reaction Rh(CH2CHCH2)3(g) + 18 HCOOH(g) → Rh(s) + 27 CO(g) + 33/2 H2(g) + 9 H2O(g) | optB88-vdW//rev-vdW-DF2 (remark: this method missed its lab check, putting depositions too far uphill) | reaction energy (electronic) 26.39 eV | reaction free energy at 200 °C with each gas at 1 bar -0.88 eV | reaction free energy at 300 °C with each gas at 1 bar -5.56 eV | reaction free energy at 400 °C with each gas at 1 bar -10.25 eV
reaction Ru(acac)3(g) + 19/2 O3(g) → Ru(s) + 9 CO2(g) + 6 CO(g) + 21/2 H2O(g), acac: acetylacetonate | rev-vdW-DF2 (remark: this method missed its lab check, putting depositions too far uphill) | reaction energy (electronic) -64.30 eV | reaction free energy at 200 °C with each gas at 1 bar -75.06 eV | reaction free energy at 300 °C with each gas at 1 bar -77.27 eV | reaction free energy at 400 °C with each gas at 1 bar -79.44 eV
reaction Mo(CH2CHCH2)Cp(CO)2(g) + 9 O2(g) → Mo(s) + 10 CO2(g) + 5 H2(g) | rev-vdW-DF2 (remark: this method missed its lab check, putting depositions too far uphill) | reaction energy (electronic) -36.32 eV | reaction free energy at 200 °C with each gas at 1 bar -39.47 eV | reaction free energy at 300 °C with each gas at 1 bar -40.00 eV | reaction free energy at 400 °C with each gas at 1 bar -40.55 eV